substitutional Sb on an Si site at the coincidence interface between Pnma NiSi(010) and Ta-terminated WC-type TaN(0001) (substituting for Si 1.0 Å from the interface plane, one solute atom per 1.42 nm², matched at 5:19 surface cells, rotated by 7.4°, TaN strained by 3.5% and -3%) was studied in DFT-r2SCAN (remark: not checked against measurements; an idealized interface, with no sites tried inside the TaN), where its bulk-to-segregation-site energy difference for the solute, substitutional in bulk NiSi as reference (negative = exothermic segregation) equals -0.36 eV.

Within DFT-r2SCAN, MnP-type NiSi with P substituted on Si sites at the (111) twin boundary (one solute atom per 1.14 nm²) (remark: not checked against measurements) is found to have a minimum segregation energy over all sites, relative to a substitutional site in bulk NiSi (negative if bound) of -0.41 eV.

Within r2SCAN+rVV10, B substituting for Si at the coincidence interface of Pnma NiSi(010) with two sheets of graphene (one solute atom per 1.13 nm², matched at 4:21 surface cells, rotated by 12.6°, graphene strained by 2.4% and 1%) (remark: not checked against measurements; an idealized interface, with no sites tried inside the graphene) is found to have a minimum segregation energy over all sites, relative to a substitutional site in bulk NiSi (negative if bound) of -0.78 eV.